Within HSE06, a Zn–Sn defect pair (ZnSi–SnSi) in diamond cubic silicon (charge -1, spin 1/2, about C3v symmetry, nucleus: Si with 4 Si at 2.35 to 2.36 Å, 3.91 Å from the atom with the most spin, mean of 3 alike) (remark: the isotropic part lacks core polarization) is found to have a smallest-magnitude principal value of the ²⁹Si hyperfine tensor of -11.4 MHz, a median-magnitude eigenvalue of A(²⁹Si) of -12.0 MHz and a ²⁹Si principal hyperfine coupling constant of largest magnitude of -22.9 MHz.